First-principles data

- MgZn3S2Se2 in P3m1: PBEsol+D3 lowest optical phonon frequency at Γ (imaginary shown as negative) 36.78 cm⁻¹
- ordered PbS0.5Te0.5 in R-3m: PBEsol0 calculated electronic band gap 1.38 eV